First-principles data

fluorinated (110)-oriented rutile SnO2 with a surface fluorine concentration of 9.3 atoms nm⁻², top Sn atom (originally bonded to 5 O and 1 F) carrying 2 CF3COO (the surface has 2 F fewer), 1.29 nm² slab cell
functional: r²SCAN+rVV10
remark: a state may be metastable; sensitive to the slab's thickness
Bader charge of the Sn atom: 2.64 e
total Bader charge of the ligands: -1.27 e
outward displacement of the Sn atom: 0.15 Å
length of the Sn atom's shortest bond to the surface: 2.07 Å
number of the Sn atom's remaining bonds to the surface: 5

luzonite Ga3AlAs4 [P-43m], Sn on Al's site, an ordered alloy
functional: r2SCAN meta-GGA
Bader charge of the Sn atom (defect charge +1): 0.86 e